First-principles data

Eliashberg theory (on r2SCAN's linear response, with PBEsol's spin-orbit correction) run on HfTiN2 (I41/amd), spin-orbit: if heavy finished: superconducting critical temperature Tc (isotropic Migdal–Eliashberg, r2SCAN, with any spin–orbit coupling correction) = 15.2 K, anisotropic Eliashberg Tc with the r2SCAN functional (incl. SOC correction, if any) = 15.5 K, r2SCAN electron-phonon coupling constant λ including any spin-orbit correction = 0.98, ω_log (r2SCAN, with any SOC correction) = 23.8 meV, γ (r2SCAN, with SOC correction if any) = 7.10 mJ/(mol K²), intrinsic London penetration depth from r²SCAN, with any correction for spin-orbit coupling = 38 nm
Eliashberg theory (on r2SCAN's linear response, with PBEsol's spin-orbit correction) run on Ni2HgIn (Fm-3m), spin-orbit: if heavy finished: superconducting critical temperature Tc (isotropic Migdal–Eliashberg, r2SCAN, with any spin–orbit coupling correction) = 0.0 K, anisotropic Eliashberg Tc with the r2SCAN functional (incl. SOC correction, if any) = 0.2 K, r2SCAN electron-phonon coupling constant λ including any spin-orbit correction = 0.37, ω_log (r2SCAN, with any SOC correction) = 8.3 meV, γ (r2SCAN, with SOC correction if any) = 6.67 mJ/(mol K²), λ × mean-squared phonon energy from r2SCAN (SOC correction included, if any) = 51 meV²
Eliashberg theory (on r2SCAN's linear response, with PBEsol's spin-orbit correction) run on TiPd5Hg2 (P4/mmm), spin-orbit: if heavy finished: superconducting critical temperature Tc (isotropic Migdal–Eliashberg, r2SCAN, with any spin–orbit coupling correction) = 0.0 K, anisotropic Eliashberg Tc with the r2SCAN functional (incl. SOC correction, if any) = 0.0 K, r2SCAN electron-phonon coupling constant λ including any spin-orbit correction = 0.16, ω_log (r2SCAN, with any SOC correction) = 11.2 meV, γ (r2SCAN, with SOC correction if any) = 4.97 mJ/(mol K²), product λ⟨ω²⟩ of EPC constant and mean square phonon frequency = 32 meV²
isotropic Eliashberg theory in r2SCAN run on V3CoBe3B2 (P-62m), spin-orbit: if heavy finished: superconducting critical temperature Tc (isotropic Migdal–Eliashberg, r2SCAN, with any spin–orbit coupling correction) = 7.3 K